compound  symmetry  system  method  calculated maximum gap around the Fermi energy [eV]  calculated ε(lowest unoccupied) − ε(highest occupied) [eV]
Ca1 O6 V2  C2/m, no. 12  Mo$_\text{V}$, 25% Mo-doped  GGA-PBE  2.477  0.000